| Formula | Space group | Case | Functional | Remark | Net spin on the atom (in its Voronoi cell) [electrons] |
|---|---|---|---|---|---|
| diamond cubic Si | Fd-3m | Ge on Si's site next to a vacancy of Si, charge -1, spin 3/2, about C3v symmetry, nucleus: Si with 3 Si at 2.36 to 2.37 Å, with the most spin, mean of 3 alike | DD-PBE0 on HSE06 geometries | the ground state is unsure | 0.421 |